an O vacancy with 2 N in place of 2 O beside it near the interface of amorphous HfO2 on amorphous In2O3, 0.6 Å into the amorphous In2O3 from interface 1
functional: r2SCAN meta-GGA
remark: one site in one model; shallow levels aren't counted; the defect moves or rebonds away from this site
stable charge across the gap of amorphous In2O3: 3 e

gallium arsenide (GaAs), O incorporated on the As sublattice neighboring O incorporated on the As sublattice, charge +2, atom: O with 3 Ga at 1.98 to 2.03 Å, part of the defect
functional: r2SCAN ΔSCF
remark: such values missed their lab check; one k-point can split like atoms by about 0.3 eV
core-level O 1s binding-energy shift (relative to O on As's site at charge +1): 0.21 eV
initial-state part of the O 1s shift (relative to O on As's site at charge +1): 0.14 eV
final-state (screening) part of the O 1s shift (relative to O on As's site at charge +1): 0.07 eV

oxygen vacancy in amorphous In–Ga–O (In:Ga = 1:2), 180-atom sample no. 7, Fermi level at the conduction band minimum, against ½O2
functional: DD-PBE0
remark: a learned potential made the glass; not checked against measurements
lowest formation energy plus long-range migration barrier (charge +2): 4.98 eV

a-HfO2 (6.7 OH/nm²), reaction PhPO3H2 → C6H6O3P* + H* (by O-H scission; PhPO3H2 = phenylphosphonic acid), 1.19 nm² cell
functional: rev-vdW-DF2//r2SCAN+rVV10
remark: not checked against measurements; one patch of a glass that a learned potential made
reaction energy (from the separated reactants to the adsorbed products): -2.22 eV

the reaction CH2C* + O* → CHC* + OH* on Rh(111)
functional: RPBE//rev-vdW-DF2
activation barrier from the separately adsorbed reactants: 1.59 eV

gaseous Mo(allyl)(CO)2, name: (allyl)dicarbonylmolybdenum
functional: PBE0-D3(BJ)//ωB97X-D3(BJ)
remark: not checked against measurements; a ground state's spin is unsure
vertical ionization energy: 7.27 eV
adiabatic ionization energy: 6.71 eV
vertical electron affinity: 1.45 eV
adiabatic electron affinity: 1.79 eV

amorphous In-Ga-Zn oxide (In:Ga:Zn = 2:1:3), Zn atom (bonded to 4 O; 3.85 Å from the defect) at an O vacancy (charge +2; the missing O was bonded to 2 In, 1 Ga and 1 Zn; nearest metals In at 2.4 Å, In at 2.5 Å, Zn at 2.6 Å, Ga at 2.8 Å and Zn at 2.9 Å)
functional: r2SCAN meta-GGA
remark: such values missed their lab check; a learned potential made the glass
quadrupole coupling C_Q of ⁶⁷Zn: 25.7 MHz
field-gradient asymmetry η: 0.37

amorphous SiO2 with 4.1 OH per nm², tricarbonyl(trimethylenemethane)ruthenium adsorbed on a full inhibitor layer of (dimethylamino)trimethylsilane (bound by SiMe3(NMe2) + H* → SiC3H9* + C2H7N; 2.8 per nm²), less one molecule per cell,, 1.45 nm² cell
functional: r2SCAN+rVV10
remark: one patch of a glass that a learned potential made; the slab has a lower form
shortest distance from the molecule's H to the surface's Si: 3.04 Å
height of the precursor's Ru above the undisturbed layer's top heavy atom: 0.5 Å
net Bader charge of the adsorbed molecule: -0.01 e

ZrCp(NMe2)3 adsorbed on bare monoclinic ZrO2(-111), coverage 0.75 per nm², intact
functional: r2SCAN+rVV10
shortest bond from adsorbate N to surface Zr: 2.40 Å
shortest bond from adsorbate Zr to surface O: 2.13 Å
largest change in Zr-N bond length on adsorption: 0.262 Å
largest change in Zr-C bond length on adsorption: 0.093 Å
largest change in C-N bond length on adsorption: 0.028 Å

a-AlOF, reaction Al* + 3 F* + 3 CH4(g) → Al vacancy + Al(CH3)3(g) + 3 HF(g) at a top Al atom (originally bonded to 4 F and 2 O), in a rebuilt form of the surface, 1.39 nm² cell
functional: ωB97M-V//r2SCAN+rVV10
remark: r2SCAN+rVV10 missed its lab check on which materials etch; one site of one small amorphous model
overall reaction energy per atom removed: 11.18 eV

Fe-doped polar orthorhombic ZrO2 (Pca2₁) with Fe on 18.8% of cation sites and charge-compensating vacancies on 4.69% of O sites, stress-free, one quasi-random Zr26Fe6O61 cell, single domain, axis 1 the long one and 3 along the polarization as counted from fluorite
functional: r2SCAN+rVV10
remark: not checked against measurements
elastic constant C11: 261 GPa
elastic constant C22: 315 GPa
elastic constant C33: 313 GPa
elastic constant C23: 88 GPa
elastic constant C13: 68 GPa
elastic constant C12: 102 GPa

decomposition SiH2N(CH3)2* → SiHN(CH3)2* + H* over Si-terminated IrSi(011), indexed with b < a < c
functional: r2SCAN+rVV10//rev-vdW-DF2
remark: the same calculation in rev-vdW-DF2 missed its lab check
activation barrier from the adsorbed reactant: 0.54 eV

isolated Mo atom adsorbed on Ta(110) covered by two pseudomorphic Nb overlayers
functional: transition-state theory on r2SCAN+rVV10
remark: not checked against measurements; the added element's arrangement is assumed
rate per path of hopping in the easiest direction (25 °C): 1.2e+06 s⁻¹
rate per path of hopping in the easiest direction (100 °C): 2.1e+07 s⁻¹
rate per path of hopping in the easiest direction (250 °C): 5.5e+08 s⁻¹
rate per path of hopping in the easiest direction (400 °C): 3.3e+09 s⁻¹

BHBr → BH + Br (gas phase)
functional: B2GP-PLYP-D3(BJ)//ωB97X-D3(BJ)
remark: not checked against measurements
bond dissociation energy at 0 K: 3.71 eV

dissociation of adsorbed SiH3I into adsorbed SiH3 and I on the Si-terminated (111) surface of C54-phase TiSi2 with 15.4 preadsorbed Si atoms per nm², 1.36 nm² cell
functional: optB88-vdW//rev-vdW-DF2
remark: not checked against measurements; the surface itself rearranges; the layer rearranges into a lower form than its reference; the layer is metastable
reaction energy (each species adsorbed separately): -1.69 eV

O⁻ + Fe channel in DEA to gaseous FeO
functional: r2SCAN-D4//ωB97X-D3(BJ)
remark: not checked against measurements
thermochemical threshold energy at 0 K: 3.45 eV

a-InZnO (In:Zn = 5:1), In atom (bonded to 6 O; 3.77 Å from the defect) at an O vacancy (charge 0; the missing O was bonded to 4 In; nearest metals In at 2.0 Å, In at 2.1 Å, In at 2.3 Å, In at 2.4 Å and In at 3.5 Å)
functional: HSE06 on r2SCAN geometries
remark: such values missed their lab check, which had only other elements; a learned potential made the glass; it may ionize in a larger cell
quadrupole coupling C_Q of ¹¹⁵In: -118 MHz

an isolated pair of neutral C and Mn atoms, lowest electronic state found, head-on collision, by centre-of-mass energy
functional: scalar-relativistic r2SCAN
remark: not checked against measurements
distance of closest approach (at 1000 eV): 0.3326 Å
distance of closest approach (at 3000 eV): 0.2054 Å

β-Ga2O3 (C2/m) with 8.33% Zr occupancy of the Ga sublattice (N_Zr = 3.2×10²¹ cm⁻³), periodic array of neutral dopants, site beside 6 O, at the undoped r2SCAN lattice, no spin-orbit coupling
functional: r2SCAN meta-GGA
remark: the same calculation in HSE06 missed its lab check
theoretical change in the band gap (undoped host with as many electrons in jellium): -0.043 eV
rise of the absorption edge (undoped host with as many electrons in jellium): 1.880 eV
optical effective mass (undoped host with as many electrons in jellium): 0.591 m_e
unscreened plasma energy (undoped host with as many electrons in jellium): 2.72 eV

bare Ir(111), Xe atom (bonded to Ir of the surface) of reacted XeF2 (split into Xe (on Ir) and 2 × F (on Ir)), coverage 0.98 per nm²
functional: r2SCAN ΔSCF on r2SCAN+rVV10 geometries
remark: its lab check passed, but had no case like this; other products may be lower
core-level Xe 3d5/2 binding energy (from the Fermi level, calibrated to one measured line): 669.07 eV

amorphous InGaZnO4 of low density (4.75 g/cm³), O atom (bonded to 3 In and 1 Ga at 1.87 to 2.25 Å), defect-free, quenched sample 4
functional: r2SCAN meta-GGA
remark: such values missed their lab check; a learned potential made the glass
quadrupole coupling C_Q of ¹⁷O: 2.36 MHz
field-gradient asymmetry η: 0.69

In-Ga-Zn oxide (amorphous, 4:1:1 metal atomic ratio), O atom (bonded to 3 In and 1 Zn at 1.89 to 2.21 Å), defect-free, quenched sample 3
functional: r2SCAN with semicore states
remark: such values missed their lab check; a learned potential made the glass; the sign means little, as η is near 1
quadrupole coupling C_Q of ¹⁷O: -2.24 MHz

wurtzite AlN with P on 8.33% of the anion sites, stress-free, Al48P4N44 cell, single domain
functional: r2SCAN+rVV10
remark: not checked against measurements
elastic constant C11: 367 GPa
elastic constant C12: 133 GPa
elastic constant C13: 97 GPa
elastic constant C33: 359 GPa
elastic constant C44: 109 GPa

perovskite (SrTiO3)_4 containing 1 substitutional Si at Ti positions, stress-free, space group P4/m
functional: r2SCAN+rVV10
remark: not checked against measurements
effective coordination number of Si: 6
largest displacement of Si from its ideal site: 0.00 Å
mean bond length of Ti: 1.945 Å
shortest bond of Ti: 1.906 Å
effective coordination number of Ti: 5.9
largest displacement of Ti from its ideal site: 0.00 Å